Computed values

Compound, Symmetry, Case, Theory, Result
HfTiAl4, F-43m, "neutral Ti vacancy, 48-atom cell", OFR2, mean density of states in a window of roughly ±0.4 eV centred on EF 0.410 states/eV per atom
BaSrAu2As2, I-4m2, -, optPBE-vdW, mean density of states in a window of roughly ±0.4 eV centred on EF 0.250 states/eV per atom
Nb3CN2, Cmc21, -, optB88-vdW, mean density of states in a window of roughly ±0.4 eV centred on EF 0.350 states/eV per atom
W2IrRh, I4/mmm, "neutral vacancy on the Ir sublattice (VIr), supercell size: 32 atoms", r²SCAN+D3(BJ)+SOC, mean density of states in a window of roughly ±0.4 eV centred on EF 0.552 states/eV per atom
W2PtAl3, R-3m, -, AM05, mean density of states in a window of roughly ±0.4 eV centred on EF 0.402 states/eV per atom
alpha-Cu3V2O8, -, -, PBEsol, mean density of states in a window of roughly ±0.4 eV centred on EF 0.319 states/eV per atom; near-EF spin polarization -37.35 %; maximum site-projected spin moment 0.505 μB
Pd2Au3In, Fddd, "Ga atom occupying an In lattice site (GaIn), 25% Ga substitution", r2SCAN, mean density of states in a window of roughly ±0.4 eV centred on EF 0.330 states/eV per atom
YPd2Sn, P63/mmc, "neutral interstitial Pd (Pd_i), supercell size: 32 atoms", HSEsol, mean density of states in a window of roughly ±0.4 eV centred on EF 0.384 states/eV per atom